Crystal; Space group; Method; Lattice constant a [Å]; Lattice constant c [Å]; Density [g/cm³]; Mean distance to the nearest neighbour [Å]; Mean distance from B to its 10 nearest neighbours [Å]; lab value
dinickel boride; No. 140; r2SCAN; 4.924; 4.221; 8.322; 2.111; 2.112; a = 4.99, c = 4.245 Å (CuAl2 type (C16), X-ray diffraction), density 7.9 g/cm³ (CuAl2 type)